crystal; space group; case; functional; remark; CBM effective mass [m_0]; experiment
rock-salt NaBr; Fm3̄m, #225; -; PBEsol; -; 0.31; -
24R-ZnS; R3m, #160; +3% biaxial strain in the (11-20) plane; PBE; -; 0.16; unstrained ZnS (hexagonal (C6v)): electron mass 0.28 m_e (single crystal)
AlGa₂InO₆; Cm, #8; +1.6% biaxial strain in the (001) plane, other dimensions held; PBE+D4; -; 0.22; -
AlB₃N₂P₂; P3m1, #156; -; GLLB-SC; doubtful: the gap is so narrow that the bands may be inverted; 0.04; -
ZrHfBa₂O₆; P4/mmm, #123; -; PBE; -; 0.51; -
WMo3S7Se; P3m1; -; PBE+D3(BJ); -; 0.68; -
CTi₂O₆; C222, #21; -; PBE; doubtful; 1.60; -
β-NaFeO2-type ZnGeN₂; -; +3% shear strain between [001] and [010]; PBEsol; -; 0.18; -
Al₂GaN₃; P3m1, #156; -1% biaxial strain in the (0001) plane; PBE; -; 0.28; -
GaIn₂YO₆; P6̄m2, #187; -; PBE; -; 0.21; -
PbCsI₃; I4/mcm, #140; +3.6% uniaxial strain along [100]; PBE+D3; -; 0.18; -
SeS2; C2; at 1 GPa; revPBE+D3(BJ); doubtful; 0.29; -